{"compound": "Zr2CuIn", "space_group": "P4/mmm", "method": "DFT (r2SCAN)", "colour CIELAB (L*)": 74, "colour CIELAB (a*)": 1, "colour CIELAB (b*)": 4, "colour CIELAB (C*)": 4}
{"compound": "Cr2Ni3Rh3", "space_group": "Pmmm", "method": "DFT (r2SCAN)", "colour CIELAB (L*)": 87, "colour CIELAB (a*)": -1, "colour CIELAB (b*)": -1, "colour CIELAB (C*)": 2}
{"compound": "LaMg5Ga2", "space_group": "Immm", "method": "DFT (r2SCAN)", "colour CIELAB (L*)": 84, "colour CIELAB (a*)": -2, "colour CIELAB (b*)": -1, "colour CIELAB (C*)": 2}
{"compound": "orthorhombic Pd5AuP2", "space_group": "Immm", "method": "DFT (r2SCAN)", "colour CIELAB (L*)": 78, "colour CIELAB (a*)": 4, "colour CIELAB (b*)": 9, "colour CIELAB (C*)": 10}
{"compound": "Ba2InSbAs", "space_group": "P21/m", "method": "r²SCAN+rVV10", "colour CIELAB (L*)": 66, "colour CIELAB (a*)": 2, "colour CIELAB (b*)": -1, "colour CIELAB (C*)": 2}
{"compound": "monoclinic YMg3Ni2", "space_group": "C2/m", "method": "DFT (r2SCAN)", "colour CIELAB (L*)": 81, "colour CIELAB (a*)": 2, "colour CIELAB (b*)": 3, "colour CIELAB (C*)": 3}
{"compound": "tetragonal ZnGa4Al4", "space_group": "I4/mmm", "method": "DFT (r2SCAN)", "colour CIELAB (L*)": 97, "colour CIELAB (a*)": 0.00, "colour CIELAB (b*)": 0.00, "colour CIELAB (C*)": 0.00}
{"compound": "tetragonal Sr2PdZn4Si3", "space_group": "P-4m2", "method": "DFT (r2SCAN)", "colour CIELAB (L*)": 76, "colour CIELAB (a*)": 1, "colour CIELAB (b*)": -6, "colour CIELAB (C*)": 6}